crystal & case & functional & remark & result \\
\hline
alpha-cristobalite SiO$_2$ (101) surface, single silanol coverage 4.9 /nm² & reaction O-SiH3* + H2O2 → O-SiH2(OH)* + H2O (oxidant's insertion; following O-H* + SiH3(NiPr2) → O-SiH3* + HNiPr2; the grafted Si is bonded to one O of the surface), cell cross-section 1.63 nm² parallel to the surface & HSE06-D3(BJ)//r²SCAN+rVV10 & not checked against measurements & activation barrier from an intermediate 1.51 eV; E$_{TS}$ − E(separated reactants) 0.46 eV; activation energy of the reverse reaction starting from an intermediate 5.95 eV \\
low-density a-InGaZnO$_4$ (ρ = 5.53 g/cm³) & O atom (bonded to 1 In and 3 Zn; 2.79 Å from the defect) at an O vacancy holding one H (charge +1; as H on metal; the missing O was bonded to 3 Ga and 1 Zn; nearest metals Ga at 2.1 Å, Zn at 2.2 Å, Ga at 2.4 Å, Ga at 2.5 Å and Ga at 3.1 Å) & HSE06 on r²SCAN geometries & such values missed their lab check; a learned potential made the glass; the structure isn't a minimum in HSE06 & ¹⁷O quadrupole coupling C_Q (eQV_zz/h) -2.23 MHz \\